Computed values

PBEsol on HSE06 geometries run on AlN, Ga(Al)–V(Al) center, charge 0, spin 3/2, about Cs symmetry, nucleus: N with 3 Al at 1.86 Å, 3.37 Å from the atom with the most spin finished: isotropic ¹⁴N hyperfine coupling a = 7.40 MHz, axial ¹⁴N hyperfine coupling b (A∥ = a + 2b) = 8.11 MHz, quadrupole coupling eQVzz/h of ¹⁴N = 3.44 MHz, net spin on the atom (in its Voronoi cell) = 0.547 electrons
r2SCAN on HSE06 geometries run on GaN, Fe(Ga)–Mg(Ga) center, charge 0, spin 2, about Cs symmetry, nucleus: Ga with 4 N at 1.94 to 1.97 Å, 3.2 Å from the atom with the most spin, mean of 2 alike (remark: the isotropic part lacks core polarization; in a test radical the isotropic part was over 25% off the all-electron value) finished: isotropic ⁶⁹Ga hyperfine coupling a = 12.0 MHz, axial ⁶⁹Ga hyperfine coupling b (A∥ = a + 2b) = 1.21 MHz
detailed balance with unit sticking on r2SCAN+rVV10//rev-vdW-DF2 run on surface-bound Ir(C2H4)2(acac) on Ir(100), acac: acetylacetonate (remark: the same calculation in rev-vdW-DF2 missed its lab check on binding energies) finished: log10 of the desorption rate constant in s⁻¹ (200 °C) = -25.9, log10 of the desorption rate constant in s⁻¹ (300 °C) = -17.9, log10 of the desorption rate constant in s⁻¹ (400 °C) = -12.3
r2SCAN+rVV10 on rev-vdW-DF2 geometries run on H-capped Si(110) (every first-layer Si bearing a single H), ordered monolayer of the alkene C8H8 (Si-H* + R-CH=CH2 → Si-CH2CH2R*, R = phenyl) (remark: this kind of calculation missed its lab check) finished: packing density with the lowest energy per molecule (out of 3.19 and 4.79) = 4.79 molecules/nm²
PBE0-D3(BJ)/SMD//B3LYP-D4 run on Zn-O cleavage step in wet etching of In, Ga, Zn or Sn oxide (e.g. IGZO or ITO) with aqueous HCl (cluster model Zn(OH)(H2O)2-OZn(OH)(H2O)2), 3 further explicit waters, etchant at 1 mol/L, its parts already together, a path on which the metal first binds the new group (remark: this method missed its lab check; the change with temperature is unreliable; the metal has fewer neighbors than in many solids, so may react far more easily than its film; the metal may hold too few waters; ωB97M-V's barriers on metals are below measured ones; forms with a further bridge, which can be much lower, were left out) finished: log10 of the Eyring rate per bond in s⁻¹ (80 °C, 1 mol/L of preassociated etchant) = 6.7
RPBE//rev-vdW-DF2 run on surface reaction HCOOH_ads → HCOO_ads + H_ads on Rh(211) with 5.6 × 10¹⁴ cm⁻² of preadsorbed Cl, 1.07 nm² cell (remark: any barrier to entering the layer is left out) finished: energy of the transition state relative to the gas-phase reactant = 1.02 eV
HSE06-D3(BJ)//r2SCAN+rVV10 run on (110)-oriented InP with a clean surface, etch step (*P)2(*PBr)InBr → the surface without it + InBr(g) (InBr leaving; once the site has reacted with 1 Br2), 1.47 nm² cell (remark: not checked against measurements; a lower path may exist; a spin crossing wasn't calculated) finished: activation barrier = 2.76 eV, overall barrier (largest rise from any state to a later one, desorption included) = 3.15 eV
r2SCAN meta-GGA run on interfacial Si dangling bond (O₂Si back-bonds) at the Si(110)/SiO2 interface, 1.4 Å into the amorphous SiO2 from interface 1, total charge 0, reaction: Si-Cl + H2O → Si-OH + HCl (remark: one path at one site in one model; not checked against measurements) finished: energy of the initial state relative to the neutral passivated site alone and H2O in the gas = -0.27 eV, energy of the final state relative to the neutral passivated site alone and H2O in the gas = -0.31 eV